Calculated properties

MACE-MPA-0 (machine-learned potential) predicts that a neutral Ti vacancy in Ba2TiTaO6 (Fm-3m) (40-atom cell, from the pure elements) has a defect formation enthalpy ΔHf of 4.24 eV.
GGA-PBEsol predicts that a neutral In-on-Ga antisite (site 2 of 5) in Ba2InGa7 (P-4m2) (30-atom cell, from the pure elements) has a defect formation enthalpy ΔHf of 0.19 eV.